1. NiAgZn4(100) surface [C2/m, #12], 17.2 Å thin film: DFT (PBEsol) surface formation energy 1.00 J/m^2